Computed values

When disorder due to antisite defects in Ni3Al [Pm-3m, no. 221] (long-range order parameter 0.49, where 1 is ordered and 0 random, begun with parallel moments) is calculated with GGA-PBEsol, the typical nearest-neighbour Al–Al separation is 2.64 angstrom, the typical separation of Al from its nearest Ni neighbour is 2.41 angstrom and the typical nearest-neighbour Ni–Ni separation is 2.44 angstrom.